{"compound": "Rh(acac)(CO)2* → Rh(CO)2* + acac* on Rh(111) with 3.8 CO nm⁻² preadsorbed", "system": "1.57 nm² cell, acac: acetylacetonate", "method": "optB88-vdW//rev-vdW-DF2", "remark": "the same calculation in rev-vdW-DF2 missed its lab check on clean surfaces' barriers", "E_a from the adsorbed reactant [eV]": 1.08, "TS energy vs. gas-phase reactant [eV]": -2.51, "ΔΔE_TS (covered − clean, each vs. gas phase) [eV]": -0.22}